According to AM05, BaCu₂Al₃ (Cmcm, No. 63) has an average DOS within approximately ±0.4 eV of the Fermi level of 0.293 states/eV per atom.
At the vdW-DF2 level, a neutral Al-site vacancy (site 1 of 6) in Ta₂NbNi₃Al₆ (Cm, No. 8) (36-atom cell, μi = μi(pure element)) (remark: doubtful: it includes the strain energy of another functional's geometry) shows a defect formation enthalpy ΔHf of 1.0 eV.
According to DFT-PBEsol, a neutral interstitial C atom in Pd₃NiSb₈ (R-3, No. 148) (simulation box of 24 atoms) has an average DOS within approximately ±0.4 eV of the Fermi level of 0.382 states/eV per atom.
According to vdW-DF-cx, a neutral Se-on-Te antisite (site 1 of 4) in HfZrSe2Te2 (Pm) (24-atom cell, from the pure elements) (remark: doubtful: it includes the strain energy of another functional's geometry) has a defect formation enthalpy ΔHf of -0.7 eV.
According to DFT (LDA), a neutral Ni-site vacancy (next to 4 Al, 4 Cu and 6 Ni) in Ni₃CuAl₂ (P4/mmm, No. 123) (24-atom cell, μi = μi(pure element)) (remark: doubtful: it includes the strain energy of another functional's geometry) has a defect formation enthalpy ΔHf of 1.4 eV.
According to SevenNet-0 (machine-learned potential), a Pd atom occupying a Zn lattice site in chalcopyrite ZnGeP₂ (1 of 8 replaced) has a substitution energy of 0.0 eV.
At the PET-OMAD-S (machine-learned potential) level, In₅AlAs₆ (R3, No. 146) shows a c44 of 22.04 GPa, a νH of 0.300, an estimated Vickers hardness (empirical correlation) of 3.853 GPa, a longitudinal sound velocity vl (polycrystalline) of 4.092 km/s, a vt (polycrystal) of 2.188 km/s and a Debye temperature from elastic constants of 241.7 K.
According to DFT-r2SCAN, the (110) surface of Cs2TlMnCl6 (Fm-3m) (7.5 Å film) has an E_vac − E_CBM of 5.6 eV.
At the DFT (LDA) level, HfMn₅O₆ (P-6, No. 174) (remark: not the ground state) shows a net spin moment of 1.7 μB per atom.
At the vdW-DF3-opt1 level, the (10-10) surface of La3FeAl3Si2 (P-62m) (18.3 Å film) (remark: doubtful: it includes the strain energy of another functional's geometry) shows an E_surf of 1.2 J m⁻².
At the rev-vdW-DF2 level, InGaAl₄Se₆ (Cm, No. 8) shows a mean atomic volume of 26 Å3/atom.
At the DFT-PBEsol level, a (100) slab of Pd₂Ni (I4/mmm, No. 139) (5.4 Å thin film) shows an E_surf of 2.1 J m⁻².
At the PET-OMat-S (machine-learned potential) level, MgPtIn (F-43m, No. 216) shows a mean atomic volume of 22 Å3/atom.
According to DFT-HSE06, the (11-20) surface of MgZn3S3Se (P3m1) (9.7 Å film) has a calculated energy gap of 3.4 eV.
At the PET-MAD-S 1.6 (machine-learned potential) level, Fr₂TaOCl₅ (I4mm, No. 107) shows a Voigt–Reuss–Hill shear modulus of 7.16 GPa, a VRH-averaged elastic modulus E of 18.58 GPa, a c11 of 29.23 GPa, a c12 of 6.49 GPa, a c13 of 10.64 GPa and a c33 of 24.06 GPa.
At the DFT-PBEsol level, Rb₄Al₂InGa₃ (Cm, No. 8) shows a ΔH_mix relative to Rb₄Al₅In (Imm2) and Rb₄InGa₅ (Imm2) of -13.58 meV/atom.